Within r2SCAN meta-GGA, a Si dangling bond (backed by three Si, a model of the Pb1 centre) with added F near the interface of SiO2 on (001)-oriented Si (structure model 2) (Si side of interface 2, d = 1.1 Å) (remark: one site in one model; the site was built around H, so may be tight; a lower structure may be missing; not checked against measurements) is found to have an energy change on passivation, with atoms exchanged with F2 molecules and the Fermi level at the centre of the silicon band gap (negative if energy is released) of -4.71 eV and a passivation reaction energy ΔE_r (products minus reactants, HF source, 1/2 H2 by-product, E_F at mid-gap of Si) of -1.90 eV.
the oxygen vacancy after F addition in the near-interface region of Al2O3 (amorphous) on In2O3(001) (bixbyite) (distance from interface 2 into the amorphous Al2O3: 0.0 Å) was studied in r2SCAN meta-GGA (remark: one site in one model; includes a wider rearrangement of the stack; a lower structure may be missing; not checked against measurements), where its passivation energy E_pass relative to F2 molecules at E_F = E_VBM + E_g/2 of bixbyite In2O3 (< 0 if exothermic) equals -4.46 eV and its passivation reaction energy (negative if exothermic) from HF, releasing 1/2 H2 (Fermi level at mid-gap of bixbyite In2O3) equals -1.64 eV.
a •In≡P2O dangling bond with an added F, near the Al2O3/InP(001) interface with In termination (interface 1 (cation-terminated upper (001) face of InP under Al2O3), 0.4 Å into InP) was studied in r2SCAN meta-GGA (remark: one site in one model; includes a wider rearrangement of the stack; the site was built around H, so may be tight; a lower structure may be missing; the passivant also bonds to other atoms; not checked against measurements), where its final-minus-initial energy of the passivation reaction, exchanging atoms with molecular F2, at E_F = E_v + E_g/2 of InP equals -3.97 eV and its HF-based passivation reaction energy with 1/2 H2 by-product (negative if exothermic), Fermi energy at mid-gap of InP equals -1.15 eV.
Within HISS, C_O+F near the a-SiO2/a-InGaZnO4 interface (model 2) (distance from interface 1 into the amorphous InGaZnO4: 3.7 Å) (remark: one site in one model; includes a wider rearrangement of the stack; an unsure charge correction; not checked against measurements) is found to have a passivation reaction energy referenced to F2 molecules, with the Fermi level at mid-gap of amorphous InGaZnO4 (negative = exothermic) of -3.29 eV and a reaction energy for passivating the defect with HF and liberating 1/2 H2, Fermi level at the middle of the amorphous InGaZnO4 band gap (exothermic negative) of -0.25 eV.
Within HISS, a •N≡Ga3 dangling bond with an added F, near the interface of Al2SiO5 on GaN(0001) (1.2 Å from the Al2SiO5/N-face GaN(000-1) interface (interface 2), on the GaN side) (remark: one site in one model; the site was built around H, so may be tight; a lower structure may be missing; the passivant doesn't stay bonded at the defect; the defect moves or rebonds away from this site; its depth differs with its charge; not checked against measurements) is found to have a final-minus-initial energy of the passivation reaction, exchanging atoms with molecular F2, at E_F = E_v + E_g/2 of GaN of -2.84 eV and a HF-based passivation reaction energy with 1/2 H2 by-product (negative if exothermic), Fermi energy at mid-gap of GaN of 0.20 eV.
Within HISS, C on Si's site with added F near the interface of nitrided SiO2 on the polar faces of 4H-SiC (depth 3.2 Å into 4H-SiC measured from interface 1, the (0001) Si face of 4H-SiC facing nitrided SiO2) (remark: one site in one model; not checked against measurements) is found to have a ΔE_r for passivation at E_F = (E_c + E_v)/2 of 4H-SiC (atoms exchanged with F2 molecules, negative = exothermic) of -1.13 eV and a defect passivation reaction energy from HF evolving 1/2 H2, exothermic negative, E_F at midgap of 4H-SiC of 1.92 eV.
Within r2SCAN meta-GGA, a Si dangling bond (backed by two Si and one O) with added F near the interface of Al-doped HfO2/SiO2 on Si(001) (interface 1 (SiO2 on the upper Si(001) face), 0.6 Å into the Si) (remark: one site in one model; the site was built around H, so may be tight; a lower structure may be missing; not checked against measurements) is found to have an energy change on passivation, with atoms exchanged with F2 molecules and the Fermi level at the centre of the silicon band gap (negative if energy is released) of -5.42 eV and a passivation reaction energy ΔE_r (products minus reactants, HF source, 1/2 H2 by-product, E_F at mid-gap of Si) of -2.60 eV.
a vacant O site with F introduced at the defect near the boundary between Si4O5N2 and (001)-oriented Si (distance from interface 1 into the amorphous Si4O5N2: 0.6 Å) was studied in HISS (remark: one site in one model; not checked against measurements), where its energy change on passivation, with atoms exchanged with F2 molecules and the Fermi level at the centre of the silicon band gap (negative if energy is released) equals -5.34 eV and its passivation reaction energy ΔE_r (products minus reactants, HF source, 1/2 H2 by-product, E_F at mid-gap of Si) equals -2.30 eV.